r2SCAN+rVV10 run on clean (0001) surface of β-Si₃N₄, surface Si atom (bonded to 3 N and H; 0.3 Å below the adsorbate-free surface's top heavy atom) beside intact adsorbed GeH4, coverage = 0.67/nm2 (remark: the surface is metastable, as it has a lower form; at best metastable, as a reacted form is lower) finished: shortest Si-N bond distance = 1.61 angstrom, length of the longest silicon–nitrogen bond = 1.78 angstrom, Si–H bond length = 1.64 angstrom